DFT results

| compound | symmetry | case | theory | remark | principal ²⁵Mg hyperfine value (smallest in size) [MHz] | principal ²⁵Mg hyperfine value (middle in size) [MHz] | principal ²⁵Mg hyperfine value (largest in size) [MHz] |
|---|---|---|---|---|---|---|---|
| MgO | Fm-3m | Al on Mg's site next to a vacancy of Mg, charge 0, spin 1/2, about Cs symmetry, nucleus: Mg with 6 O at 2.04 to 2.14 Å, 2.14 Å from the atom with the most spin, mean of 2 alike | HSE06 hybrid DFT | HSE06, which gave the structure, may spread the hole too far; its structure isn't quite that of the measured centre; the isotropic part lacks core polarization | 1.57 | 2.23 | 2.28 |
| 4H-SiC | P63mc | Mg on Si's site next to interstitial O, 4H polytype, charge -1, spin 1/2, on the quasi-cubic site of Si, about Cs symmetry, nucleus: Mg with 1 O at 1.94 Å and 4 C at 2.05 to 2.34 Å, part of the defect, 2.34 Å from the atom with the most spin | HSE06 hybrid DFT | the isotropic part lacks core polarization | 2.03 | 3.04 | 3.08 |
| monoclinic hafnium oxide | - | Li_{i}–Mg_{Hf} pair, charge 0, spin 1/2, about C1 symmetry, nucleus: Mg with 6 O at 2.01 to 2.27 Å and 1 Li at 2.35 Å, part of the defect, 2.26 Å from the atom with the most spin | HSE06 hybrid DFT | this charge is never the stable one; the isotropic part lacks core polarization | 1.14 | 1.80 | 1.83 |
| C | Fd-3m | Mg on C's site next to Sn on C's site, charge +2, spin 1, about C3v symmetry, nucleus: Mg with 9 C at 1.82 to 2.05 Å and 1 Sn at 2.25 Å, part of the defect, 3.73 Å from the atom with the most spin | HSE06 hybrid DFT | probably depends on the cell's size; the isotropic part lacks core polarization | 1.12 | 1.12 | 2.79 |
| α-Al2O3 | R-3c | F on O's site next to Mg on Al's site, charge -1, spin 1/2, about C1 symmetry, nucleus: Mg with 1 F at 1.94 Å and 5 O at 1.95 to 2.16 Å, part of the defect, 3.49 Å from the atom with the most spin | HSE06 hybrid DFT | this charge is never the stable one; the isotropic part lacks core polarization | -10.4 | -10.4 | -13.0 |